Crystal; Functional; Remark; Result
amorphous La62Si38 oxynitride with 46% N; r2SCAN+rVV10; a learned potential made the glass; "mass density ρm 5.392 g/cm^3; Young's modulus 88.1 GPa; average number of nearest neighbors per cation 5.68; mean bond length ⟨d⟩ 2.326 Å; energy of formation -2.54 eV/atom"
Si–Zr–Ba–O–N glass (27.3 at.% Si, 9.1 at.% Zr, 5 at.% Ba, 19.9 at.% O and 38.7 at.% N); DFT-r2SCAN; a learned potential made the glass; zero-frequency dielectric constant 12.8
Sn₁₃Zn₁₂.₆Mg₁₀.₁Ga₆.₃O₅₈.₁ glass; r2SCAN+rVV10; a learned potential made the glass; "mass density ρm 5.441 g/cm^3; Young's modulus 114 GPa; average number of nearest neighbors per cation 4.92; mean bond length ⟨d⟩ 2.011 Å; energy of formation -1.98 eV/atom"
Ta₁₈.₄Mg₁₁.₂Hf₄.₄O₆₆ glass; DFT-r2SCAN; a learned potential made the glass; zero-frequency dielectric constant 15.2
amorphous Sb28Ge22Si20Te30; r2SCAN+rVV10; a learned potential made the glass; "mass density ρm 5.206 g/cm^3; Young's modulus 37.5 GPa; mean coordination number 3.17; mean bond length ⟨d⟩ 2.641 Å; energy of formation 0.104 eV/atom"
amorphous La58Al8Te34 oxide; r2SCAN+rVV10; a learned potential made the glass; "mass density ρm 5.709 g/cm^3; Young's modulus 61.3 GPa; average number of nearest neighbors per cation 5.64; mean bond length ⟨d⟩ 2.328 Å; energy of formation -2.75 eV/atom"
SbSeS glass (atomic ratio Sb:Se:S = 28:30:42); DFT-r2SCAN; a learned potential made the glass; zero-frequency dielectric constant 17.8
amorphous Si71Na29 oxide; r2SCAN with HSE06's shift; a learned potential made the glass; "calculated Tauc optical gap 6.09 eV; RI at 633 nm 1.484"